[r²SCAN + T-matrix and Boltzmann transport] cubic diindium trioxide, In vacancy, 1 × 10²⁰ cm⁻³ defects in the -3 charge state on C2 indium sites, relaxation time approximation at 300 K, excluding phonon scattering by free carriers (remark: this method missed its lab check on dopants that give free carriers; the defect's scattering is probably a little low; the change in the bonds probably reaches beyond the atoms calculated; a lower structure may have been missed; this charge state may not be the stable one): phonon frequency at 50% cumulative lattice thermal conductivity = 1.2 THz, phonon MFP at 50% thermal conductivity accumulation = 150 nm